Simulation summary

Within transition-state theory on r2SCAN+rVV10, the reaction LaCp3 → C15H14La* + H* (by C-H scission, on the surface's metal atoms; LaCp3 = tris(cyclopentadienyl)lanthanum) at a full inhibitor layer of aniline (bound by aniline → C6H6N* + ½ H2; 4.5 per nm²), less one molecule per cell, on clean (100) surface of TiN (1.78 nm² slab cell, gas phase at 10 Pa) (remark: not checked against measurements; assumes that the H is carried off; other bonds change too; with estimated vibrations) is found to have a log10 of net reaction events per site per second at 150 °C, disregarding competing reactions of -0.7, a log10 of net reaction events per site per second at 250 °C, disregarding competing reactions of -0.8 and a log10 of net reaction events per site per second at 350 °C, disregarding competing reactions of -0.8. The reaction O-H* + Co(iPr-amd)2 → O-Co(iPr-amd)* + HiPr-amd (Co(iPr-amd)2 = bis(N,N'-diisopropylacetamidinato)cobalt) at a full inhibitor layer of (dimethylamino)trimethylsilane (bound by SiMe3(NMe2) + H* → SiC3H9* + C2H7N; 2.8 per nm²) on amorphous SiO₂ surface with an OH density of 4.1 nm⁻² (1.45 nm² slab cell, gas phase at 10 Pa) was studied in transition-state theory on ωB97M-V//r2SCAN+rVV10 (remark: not checked against measurements; a higher saddle may lie on the way; from a constrained structure, not a true saddle; one patch of a glass that a learned potential made; the slab has a lower form; the true top may be higher; with estimated vibrations), where its log10 of net reaction events per site per second at 150 °C, disregarding competing reactions equals -22.8, its log10 of net reaction events per site per second at 250 °C, disregarding competing reactions equals -19.8 and its log10 of net reaction events per site per second at 350 °C, disregarding competing reactions equals -17.7. Within transition-state theory on ωB97M-V//r2SCAN+rVV10, the reaction [C3H4F3S]* + HfCl4 → Cl* + [C3H4F3S]HfCl3 at a full inhibitor layer of CF3C2H4SH (bound by CF3C2H4SH + OH* → C3H4SF3* + H2O; 3.3 per nm²) on amorphous HfO2 with 6.7 OH per nm² (1.19 nm² cell, gas at 10 Pa) (remark: not checked against measurements; from a constrained structure, not a true saddle; in the adsorbed product the ligand only bridges to the surface; one patch of a glass that a learned potential made; the constraint may raise the top; the products lie above the transition state; the separated products may be too high; with estimated vibrations) is found to have a log10 of net reaction events per site per second at 150 °C, disregarding competing reactions of 0.7, a log10 of net reaction events per site per second at 250 °C, disregarding competing reactions of 3.4 and a log10 of net reaction events per site per second at 350 °C, disregarding competing reactions of 3.3. Within transition-state theory on r2SCAN+rVV10, the reaction MoCl5 → MoCl4* + Cl* at a full inhibitor layer of FC6H4NH2 (bound by FC6H4NH2 → C6H5NF* + ½ H2; 2.7 per nm²), less one molecule per cell, on W (110), bare (1.48 nm² slab cell, gas phase at 10 Pa) (remark: not checked against measurements; the inhibitors move aside, over an unknown barrier; with estimated vibrations) is found to have a log10 of net reaction events per site per second at 250 °C, disregarding competing reactions of 4.1, a log10 of net reaction events per site per second at 400 °C, disregarding competing reactions of 4.1 and a log10 of net reaction events per site per second at 550 °C, disregarding competing reactions of 4.0.